First-principles data

r2SCAN gives W substituting for Ru at the Σ7 (321)[1̄11] symmetric tilt grain boundary in CsCl-type RuAl (area per solute atom of 1.00 nm²) (remark: not checked against measurements) a segregation energy from a substitutional site in bulk RuAl (negative if bound) (most stable site) of -0.56 eV.